Computed values

Formula & System & Method & Remark & Effective coordination number of Hf & Mean bond length of Hf [Å] & Effective coordination number of Zr & Mean bond length of Zr [Å] & Effective coordination number of O & Mean bond length of O [Å] \\
\hline
tetragonal P42/nmc Hf$_{0.5}$Zr$_{0.5}$O$_{2}$ with N occupying 3.12% of anion sites and compensating V_O on 1.56% of O sites & clamped to the polar phase's (111) plane at +2% biaxial strain, in its own lowest orientation, one quasi-random Hf16Zr16O61N2 cell & r2SCAN+rVV10 & the tetragonal cell is distorted, and is tetragonal only on average & 6.5 & 2.134 & 6.4 & 2.151 & 3.3 & 2.143 \\